* InGaZnO4 quenched into the amorphous state at 3 K ps⁻¹, nearest metal to an H on metal at an O vacancy holding one H (charge -1; with two electrons trapped on metals): HSE06 on r²SCAN geometries (remark: such values missed their lab check, which had only other elements; a learned potential made the glass; most sites may ionize in a larger cell; most sites are probably less stable than at charge +1) mean magnitude of the ¹¹⁵In quadrupolar coupling constant C_Q over 5 sites where that atom is In 278 MHz, min abs(C_Q) for ¹¹⁵In over 5 sites where that atom is In 174 MHz, magnitude of the ¹¹⁵In NQCC C_Q, highest of 5 In-occupied sites 340 MHz, ¹¹⁵In NQCC (C_Q) magnitude scatter (1σ, N = 5 In sites) 68 MHz
* non-crystalline In–Ga–Zn oxide with [In]:[Ga]:[Zn] = 4:2:3, nearest metal to an H on metal at an O vacancy holding one H (charge -1; with two electrons trapped on metals): HSE06 on r²SCAN geometries (remark: such values missed their lab check, which had only other elements; a learned potential made the glass; most sites may ionize in a larger cell; some sites include a lasting rearrangement of the glass; most sites are probably less stable than at charge +1) mean magnitude of the ¹¹⁵In quadrupolar coupling constant C_Q over 5 sites where that atom is In 216 MHz, min abs(C_Q) for ¹¹⁵In over 5 sites where that atom is In 157 MHz, magnitude of the ¹¹⁵In NQCC C_Q, highest of 5 In-occupied sites 315 MHz, ¹¹⁵In NQCC (C_Q) magnitude scatter (1σ, N = 5 In sites) 62 MHz
* a-In-Zn-O (cation ratio In:Zn = 5:1), nearest metal to an H on metal at an O vacancy holding one H (charge +1): r²SCAN (remark: such values missed their lab check, which had only other elements; a learned potential made the glass) mean magnitude of the ¹¹⁵In quadrupolar coupling constant C_Q over 4 sites where that atom is In 172 MHz, min abs(C_Q) for ¹¹⁵In over 4 sites where that atom is In 145 MHz, magnitude of the ¹¹⁵In NQCC C_Q, highest of 4 In-occupied sites 197 MHz, ¹¹⁵In NQCC (C_Q) magnitude scatter (1σ, N = 4 In sites) 26 MHz
* a-In-Zn-O (cation ratio In:Zn = 1:2), metal with a share of the trapped electrons at an O vacancy holding one H (charge -1; with two electrons trapped on metals): HSE06 on r²SCAN geometries (remark: such values missed their lab check, which had only other elements; a learned potential made the glass; most sites may ionize in a larger cell; most sites are probably less stable than at charge +1) mean magnitude of the ¹¹⁵In quadrupolar coupling constant C_Q over 7 sites where that atom is In 271 MHz, min abs(C_Q) for ¹¹⁵In over 7 sites where that atom is In 226 MHz, magnitude of the ¹¹⁵In NQCC C_Q, highest of 7 In-occupied sites 298 MHz, ¹¹⁵In NQCC (C_Q) magnitude scatter (1σ, N = 7 In sites) 25 MHz